According to r2SCAN shifted to the HSE06 gap, LuO(OH) in P21/m has a refractive index at 589 nm normal to the ab plane of 1.86, a refractive index n along [100] at λ = 589 nm of 1.91 and a refractive index at 589 nm for light polarized along b of 1.91. According to r2SCAN+rVV10 shifted to the HSE06 gap, Na₅NpTe₄ in Immm, no. 71 has a computed onset–gap separation (E_onset − E_gap) of 0.09 eV, an optical absorption edge at 10 μm⁻¹ (direct transitions only) of 2.89 eV, a direct-transition absorption coefficient α(589 nm) of 0.00 per μm and a photovoltaic efficiency limit of a 0.5 μm film from direct optical transitions of 10.5 %. According to r2SCAN, Ag₅Sn in C2, no. 5 has an absorption cross section per unit volume of a small sphere in water from 400 to 700 nm of 18 μm²/μm³ and an absorption cross section per unit volume of a small sphere in water from 700 to 1350 nm of 2.4 μm²/μm³. At the r2SCAN level, Li₃Y₂BiSe₆ in C2/m, no. 12 shows an average net Bader charge per Li atom of 0.91 e, an average net Bader charge per Y atom of 1.97 e, an average net Bader charge per Bi atom of 1.20 e and an average net Bader charge per Se atom of -1.31 e. According to r2SCAN, MgPd₂In in P4/mmm, no. 123 has an average net Bader charge per Mg atom of 1.60 e, an average net Bader charge per Pd atom of -1.04 e and an average net Bader charge per In atom of 0.47 e. At the r2SCAN level, TiWRh6 in P-6m2 shows an imaginary part of the interband dielectric function at 0.5 eV of 62, an imaginary part of the interband dielectric function at 0.75 eV of 41, an imaginary part of the interband dielectric function at 1 eV of 35, an imaginary part of the interband dielectric function at 1.25 eV of 31, an imaginary part of the interband dielectric function at 1.5 eV of 35 and an imaginary part of the interband dielectric function at 2 eV of 44. At the r2SCAN+rVV10 level, elpasolite Cs₂NaAmCl₆ shows a magnetisation μ0M of 0.22 T. At the r2SCAN level, Pd₄Cu₇Au in P3̄m1, no. 164 shows a Pd 4d PDOS at EF (states/eV/Pd atom) of 0.28, a Cu 3d PDOS at EF (states/eV/Cu atom) of 0.11 and an Au 5d PDOS at EF (states/eV/Au atom) of 0.070.